{"formula": "4H-SiC", "sg": "No. 186", "case": "Sc–C complex (ScSi–CSi), 4H, q = -1, C1 defect symmetry", "xc": "PBEsol at r²SCAN's lattice", "mean distance from C to 2 C neighbours (for the defect's C, 96-site cell, one k-point) [Å]": 1.609}